formula; symmetry; case; theory; result; lab value
Cd3 Hg1 S2 Se2; No. 156; -; RPBE; theoretical smallest valence-to-conduction band gap at the same k-point 0.354 eV; -
Fe6 Ni1 Pt1; No. 123; uniaxially strained by -1% along [100]; GGA-PBEsol; total magnetic moment per atom 2.11 Bohr magnetons per atom; -
B3N2As; Cm; -; GFN1-xTB (tight binding); compression modulus 162 GPa; -
PbSi3C; C2/m; at 4 GPa; LDA; atomic volume 16.5 Å3/atom; -
CuAu-ordered Ga2AsP; -; -; GW (G₀W₀@LDA); theoretical energy gap 1.64 eV; GaP0.5As0.5 (alloy, F-43m): band gap = 2.05 eV
antiperovskite Li3OF; -; -; SevenNet-0 (machine-learned potential); atomic volume 9.9 Å3/atom; -
beta-tridymite SiO2; P63/mmc; +0.8% biaxial strain in the (10-10) plane; PBE+D3(BJ); electron band mass 0.59 m_e; SiO2 (amorphous): electron mass = 0.5 m_e (film, tunnelling effective mass, thermally grown thin oxide, Fowler-Nordheim tunnelling)
GaCl3; -; sheet, on the lattice of ScCl3; HSE; electron affinity (EA) 4.03 eV; -
Hf1 Si4 Ti3; No. 47; ε_biax = +1% in the (010) plane; GGA-PBE; theoretical energy gap 0.00 eV; -
Bi2 Nb1 Ta1; No. 44; -; GGA-PBE; softest optical mode frequency at q = 0 (negative if unstable) 77.88 1/cm; -
alpha-germanium nitride; -; ε_biax = -1% in the (0001) plane; r²SCAN; strain perpendicular to the (0001) plane 0.656 %; -
Fe1 Nb1 S2 Se2; No. 187; -; optB86b-vdW; E_f -0.75 eV per atom; -